| formula | case | theory | remark | result |
|---|---|---|---|---|
| gaseous MoO2H2⁻ | doublet, anion of: dihydridodioxomolybdenum | ωB97X-D3(BJ) | - | Mo–O distance (center to ligand) 1.717 Å; Mo–H distance (center to ligand) 1.742 Å; H–Mo–H angle 91 degrees; ∠H–Mo–O 110 degrees; O–Mo–O angle 122 degrees |
| gaseous MoO2(Me-amd) | name: (N,N'-dimethylacetamidinato)dioxomolybdenum | ωB97X-D3(BJ) | - | Mo–O distance (center to ligand) 1.693 Å; Mo–N distance (center to ligand) 2.092 Å; N–Mo–N angle 63 degrees; N-Mo-O bond angle (min.) 115 degrees; widest N–Mo–O angle 118 degrees; O–Mo–O angle 117 degrees |
| gaseous Mo(O)HCl⁺ | quartet, rearranged, cation of: chlorohydridooxomolybdenum | ωB97X-D3(BJ) | - | distance between Mo and O 1.786 Å; distance between Mo and H 2.650 Å; distance between Mo and Cl 2.174 Å |
| the gas-phase reaction Mo(N(CH3)2)4 + HOSiH2OSiH2OH → Mo(OSiH2OSiH2OH)(N(CH3)2)3 + HN(CH3)2 | second reactant: a molecular model of a pair of neighbouring silanols; surface modeled: silica | ωB97X-D3(BJ) | - | length of the newly formed Mo–O bond in the first product 1.92 Å; Mayer bond index for the Mo-O bond formed in the first product 0.76; Hirshfeld charge of Mo in the first product 0.69 e; H–N internuclear separation for the new bond in the second-listed product 1.01 Å; Mayer bond order between the newly bonded H and N atoms in the second product 0.98 |
| gaseous MoOCl(NMe2)⁺ | doublet, cation of: chloro(dimethylamido)oxomolybdenum | ωB97X-D3(BJ) | - | distance between Mo and O 1.632 Å; distance between Mo and Cl 2.212 Å; distance between Mo and N 1.856 Å; ∠Cl–Mo–N 124 degrees; ∠Cl–Mo–O 122 degrees; ∠N–Mo–O 112 degrees |
| gaseous MoO⁻ | quartet, anion of: molybdenum monoxide | ωB97X-D3(BJ) | a ground state's spin is unsure | distance between Mo and O 1.698 Å |
| gaseous Mo(OH)⁻ | quintet, anion of: hydroxomolybdenum | ωB97X-D3(BJ) | - | distance between Mo and O 1.972 Å |
| transition state of the gas-phase oxygen transfer MoOF4 + CO → MoF4 + CO2 | on the S = 1 surface | ωB97X-D3(BJ) | - | Mo···O separation in the bond undergoing cleavage 1.86 Å; breaking-bond Mo-O MBO 1.04; interatomic distance R(C-O) of the incipient bond 1.95 Å; Mayer bond order (MBO) of the C–O bond being formed 0.28 |
| oxygen atom transfer between MoI₄ and N₂O to give MoOI₄ and N₂ in the gas phase | - | ωB97X-D3(BJ) | - | length of the newly formed Mo–O bond in the first product 1.63 Å; Mayer bond index for the Mo-O bond formed in the first product 2.17; Hirshfeld charge of Mo in the first product 0.60 e |
| gaseous MoOCl2 | name: dichlorooxomolybdenum | ωB97X-D3(BJ) | - | distance between Mo and O 1.639 Å; Mo–Cl distance (center to ligand) 2.268 Å; Cl–Mo–Cl angle 120 degrees; ∠Cl–Mo–O 120 degrees |
| gaseous MoOCl⁺ | triplet, cation of: chlorooxomolybdenum | ωB97X-D3(BJ) | - | distance between Mo and O 1.610 Å; distance between Mo and Cl 2.201 Å; ∠Cl–Mo–O 120 degrees |
| gaseous MoO2Cl2(CO) | - | PBE0-D3(BJ) | - | Mo-O bond distance, center to ligand 1.662 Å; Mo-Cl bond distance, center to ligand 2.258 Å; Mo-C bond distance, center to ligand 3.073 Å; intrinsic atomic orbital (IAO) charge of the central Mo atom 1.56 e; net Bader charge on the Mo center 2.49 e |